Simulation summary

At the r2SCAN+rVV10 level, the reaction GeH4(g) → GeH3* + H* (dissociative adsorption; GeH3 goes to the Si adatom and H to the Si rest atom) at an adatom and the nearest rest atom (bare Si and bare Si) on clean Si(111)-2×2 adatom surface (surface supercell of 1.54 nm²) (remark: not checked against measurements) shows an adsorption energy before reaction (negative if bound) of -0.27 eV and a reaction energy (from the separated reactants to the product) of -1.94 eV.
According to RPBE//r2SCAN+rVV10, the reaction H2O → OH* + H* (dissociative adsorption) on (2×1) oxygen-covered Mo(110) surface at half-monolayer coverage in threefold sites (surface supercell of 1.12 nm²) (remark: not checked against measurements) has an adsorption energy before reaction (negative if bound) of -0.18 eV, a reaction energy (from the separated reactants to the product) of -0.09 eV and a reaction energy (from the separated reactants to the product, at the best site found) of -0.80 eV.
At the HSE06-D3(BJ)//r2SCAN+rVV10 level, the ligand transfer F* + TiCl4 → Cl* + TiFCl3, which hands Cl to a top Hf atom (originally bonded to 5 F and 3 O) on fluorinated monoclinic HfO₂(1̄11) surface at a F coverage of 18.3 nm⁻² (cell area 1.31 nm²) (remark: not checked against measurements; the starting site has a lower form; the surface is metastable, as it has a lower form) shows an adsorption energy before reaction (negative if bound) of -0.82 eV and a reaction energy (from the separated reactants to the adsorbed products, before desorption) of -0.47 eV.
At the HSE06-D3(BJ)//r2SCAN+rVV10 level, the reaction H(g) + CH3* → CH2* + H2(g) (abstraction by a radical) at a surface Si atom on 4H-SiC(112̄0), otherwise H-terminated (co-adsorbed H on an adjacent C, slab supercell with 1.07 nm² surface area per side) (remark: not checked against measurements) shows an adsorption energy before reaction (negative if bound) of -0.01 eV and a reaction energy (from the separated reactants to the separated products) of -0.07 eV.
According to r2SCAN+rVV10, the etch step (*O)2SiF2 + F(g) → (*O)SiF3 + *O• (F• breaking the Si-O back bond, from the Si side) on amorphous SiO₂ surface with an F coverage of 4.1 nm⁻² (initial first coordination shell of one Si: F at 1.56, 1.58 Å and O at 1.60, 1.61 Å, in-plane cell area 1.45 nm²) (remark: not checked against measurements; one patch of a glass that a learned potential made; one site of one small amorphous model; the surface is metastable, as it has a lower form) has an adsorption energy before reaction (negative if bound) of -0.11 eV and a reaction energy (from the separated reactants to the product) of -0.87 eV.
According to rev-vdW-DF2//r2SCAN+rVV10, the reaction SiCl2(g) + Cl* → SiCl3* (insertion in a surface bond) at a surface Ge atom on Cl-covered Ge(111) (1.25 nm² cell) (remark: not checked against measurements) has an adsorption energy before reaction (negative if bound) of -0.24 eV and a reaction energy (from the separated reactants to the product) of -1.35 eV.
At the HSE06-D3(BJ)//r2SCAN+rVV10 level, the ligand transfer F* + Al(CH3)3 → CH3* + AlF(CH3)2, which hands CH3 to a top Al atom (originally bonded to 5 F) on a-AlF₃ (cell area 1.39 nm²) (remark: not checked against measurements; one site of one small amorphous model) shows an adsorption energy before reaction (negative if bound) of -1.05 eV, a reaction energy (from the separated reactants to the separated products) of -0.24 eV, a reaction energy (from the separated reactants to the adsorbed products, before desorption) of -1.48 eV and a desorption energy of the gaseous product of 1.24 eV.
At the HSE06-D3(BJ)//r2SCAN+rVV10 level, the reaction Al(CH3)3(g) → Al(CH3)2* + CH3* (dissociative adsorption; Al(CH3)2 goes to the As atom and CH3 to the In atom) at two bonded surface atoms (bare In and bare As) on clean InAs(110) (1.57 nm² cell) (remark: not checked against measurements) shows an adsorption energy before reaction (negative if bound) of -1.40 eV and a reaction energy (from the separated reactants to the product) of -1.28 eV.
According to HSE06-D3(BJ)//r2SCAN+rVV10, the reaction SiMe3(NMe2) → SiMe3* + NMe2* (dissociative adsorption) on bare (001) surface of monoclinic WO₃ (surface supercell of 1.08 nm²) (remark: not checked against measurements) has an adsorption energy before reaction (negative if bound) of -1.04 eV.
At the ωB97M-V//r2SCAN+rVV10 level, the reaction O-H* + SnCl4 → O-SnCl3* + HCl (first ligand exchange) on hydroxylated rutile SnO2(110), with 4.7 terminal OH and 4.7 bridging OH per nm² (1.29 nm² cell) (remark: not checked against measurements; sensitive to the slab's thickness) shows an adsorption energy before reaction (negative if bound) of -1.09 eV, a reaction energy (from the separated reactants to the separated products) of 0.13 eV, a reaction energy (from the separated reactants to the separated products, at the best site found) of -0.11 eV, a reaction energy (from the separated reactants to the adsorbed products, before desorption) of -0.28 eV and a desorption energy of the gaseous product of 0.41 eV.
According to RPBE//r2SCAN+rVV10, the etch step (*Ge)(*GeF)(*Si)SiF + HF(g) → (*Ge)(*Si)SiF2 + *GeHF (HF breaking the Si-Ge dimer bond) on 2×1-reconstructed Si₀.₅Ge₀.₅(100) surface, one F per dimer atom (1.22 nm² cell, Si site starting with bonds of 1.59 Å to F, 2.36 Å to another Si, and 2.39 and 2.47 Å to Ge) (remark: not checked against measurements; one random arrangement of the alloy) has an adsorption energy before reaction (negative if bound) of -0.06 eV and a reaction energy (from the separated reactants to the product) of -0.96 eV.
According to r2SCAN+rVV10, the etch step *Ti + *OH + HBr(g) → *Ti-Br + H2O(g) (HBr turning OH into H2O; once the site has reacted with 1 HBr) on pristine anatase TiO₂(101) (in-plane cell area of 1.16 nm²) (remark: not checked against measurements) has an adsorption energy before reaction (negative if bound) of -0.77 eV, a reaction energy (from the separated reactants to the separated products) of 0.08 eV, a reaction energy (from the separated reactants to the adsorbed products, before desorption) of -0.73 eV and a desorption energy of the gaseous product of 0.82 eV.
According to HSE06-D3(BJ)//r2SCAN+rVV10, the reaction NH3(g) + H* → NH2* + H2(g) (exchange with a surface group; the molecule's H atom bonds to the surface group's H atom, and the rest of the molecule stays on the surface) at a surface Al atom on otherwise bare AlN(101̄0) (surface supercell of 1.23 nm²) (remark: not checked against measurements) has an adsorption energy before reaction (negative if bound) of -2.12 eV, a reaction energy (from the separated reactants to the separated products) of -0.71 eV, a reaction energy (from the separated reactants to the adsorbed products, before desorption) of -1.03 eV and a desorption energy of the gaseous product of 0.32 eV.
At the RPBE//r2SCAN+rVV10 level, the reaction H(g) + H* → H2(g) (abstraction by a radical) at a surface N adatom on H-covered InN(0001)-2×2 with N adatoms (1.30 nm² cell) (remark: not checked against measurements) shows an adsorption energy before reaction (negative if bound) of 0.05 eV, a reaction energy (from the separated reactants to the separated products) of -0.02 eV, a reaction energy (from the separated reactants to the adsorbed products, before desorption) of -0.02 eV and a desorption energy of the gaseous product of -0.01 eV.
At the ωB97M-V//r2SCAN+rVV10 level, the etch step HF(g) → F (on 1 Al) + H (on 1 O) (HF splitting its H-F bond, starting over Al and O) on amorphous Al₂O₃ surface bearing 7.2 OH per square nanometre (cell area 1.11 nm²) (remark: not checked against measurements; one patch of a glass that a learned potential made; the surface is metastable, as it has a lower form) shows an adsorption energy before reaction (negative if bound) of -0.90 eV, a reaction energy (from the separated reactants to the product) of -1.01 eV and an energy of the same dissociation (from the separated reactants to its lowest product found, which may be bonded otherwise than in the equation) of -1.29 eV.
At the r2SCAN+rVV10 level, the etch step (*N)2(*NH)Si(OH) + H2O(g) → (*N)2Si(OH)2···*NH2 (H2O adding across the Si-N back bond (to *NH), with a neighbouring group of the surface as the proton's relay) on β-Si₃N₄(0001) surface with 6.0 OH groups and 6.0 NH groups per nm² (in-plane cell area of 1.50 nm²) (remark: not checked against measurements; the surface is metastable, as it has a lower form) shows an adsorption energy before reaction (negative if bound) of -0.64 eV and a reaction energy (from the separated reactants to the product) of 0.89 eV.
According to rev-vdW-DF2//r2SCAN+rVV10, the reaction O-GaEt2* + H2O → O-GaEt(OH)* + C2H6 (co-reactant's ligand exchange; following O-H* + GaEt3 → O-GaEt2* + C2H6; the grafted Ga is bonded to one O and one OH of the surface) on OH-covered wurtzite ZnO(0001) with 5.6 bridging OH groups per nm² (surface supercell of 1.08 nm²) (remark: not checked against measurements; the polar slab has an unscreened field) has an adsorption energy before reaction (negative if bound) of -1.31 eV, a reaction energy (from the separated reactants to the separated products) of -1.06 eV, a reaction energy (from the separated reactants to the separated products, at the best site found) of -1.18 eV, a reaction energy (from the separated reactants to the adsorbed products, before desorption) of -1.28 eV and a desorption energy of the gaseous product of 0.23 eV.
According to ωB97M-V//r2SCAN+rVV10, the ligand transfer F* + HCl → Cl* + HF, which hands Cl to a top La atom (originally bonded to 9 F) on LaF₃(0001) slab (cell area 1.33 nm²) (remark: not checked against measurements) has an adsorption energy before reaction (negative if bound) of -0.51 eV, a reaction energy (from the separated reactants to the separated products) of -0.22 eV, a reaction energy (from the separated reactants to the adsorbed products, before desorption) of -0.72 eV and a desorption energy of the gaseous product of 0.50 eV.
At the HSE06-D3(BJ)//r2SCAN+rVV10 level, the reaction O-H* + HfCl4 → O-HfCl3* + HCl (first ligand exchange) on hydroxylated hexagonal La₂O₃(0001) at a coverage of 10.0 OH per nm² (surface supercell of 1.20 nm²) (remark: not checked against measurements; other bonds change too) shows an adsorption energy before reaction (negative if bound) of -4.27 eV, a reaction energy (from the separated reactants to the separated products) of -2.46 eV, a reaction energy (from the separated reactants to the adsorbed products, before desorption) of -3.25 eV and a desorption energy of the gaseous product of 0.79 eV.
At the r2SCAN+rVV10 level, the reaction SiHCl3(g) → SiHCl2* + Cl* (dissociative adsorption) at the two atoms of one dimer (bare Si and bare Si) on Si(001) 2×1 surface, H-terminated away from the reaction site, with one As atom immediately beneath the site (surface supercell of 2.36 nm²) (remark: not checked against measurements) shows an adsorption energy before reaction (negative if bound) of -0.38 eV and a reaction energy (from the separated reactants to the product) of -1.58 eV.
According to HSE06-D3(BJ)//r2SCAN+rVV10, the reaction GeH4(g) → GeH3* + H* (dissociative adsorption; GeH3 goes to the N atom and H to the Ga atom) at two bonded surface atoms (bare Ga and bare N) on GaN(101̄0) clean surface (surface supercell of 1.32 nm²) (remark: not checked against measurements) has an adsorption energy before reaction (negative if bound) of -0.54 eV, a reaction energy (from the separated reactants to the product) of -2.17 eV and a reaction energy (from the separated reactants to the product, at the best site found) of -2.53 eV.
At the RPBE//r2SCAN+rVV10 level, the ligand transfer F* + TiCl4 → Cl* + TiFCl3, which hands Cl to a top Zr atom (originally bonded to 6 F) on β-ZrF₄ (100) facet (cell area 1.54 nm²) (remark: not checked against measurements) shows an adsorption energy before reaction (negative if bound) of 0.77 eV, a reaction energy (from the separated reactants to the separated products) of 0.13 eV, a reaction energy (from the separated reactants to the adsorbed products, before desorption) of 1.01 eV and a desorption energy of the gaseous product of -0.88 eV.
At the ωB97M-V//r2SCAN+rVV10 level, the reaction O-H* + AlMe2(OiPr) → O-AlMe(OiPr)* + CH4 (first ligand exchange) on hydroxylated β-Ga2O3(010), with 5.8 terminal OH and 5.8 bridging OH per nm² (1.37 nm² cell) (remark: not checked against measurements) shows an adsorption energy before reaction (negative if bound) of -2.14 eV, a reaction energy (from the separated reactants to the separated products) of -3.62 eV, a reaction energy (from the separated reactants to the separated products, at the best site found) of -3.93 eV, a reaction energy (from the separated reactants to the adsorbed products, before desorption) of -3.76 eV and a desorption energy of the gaseous product of 0.14 eV.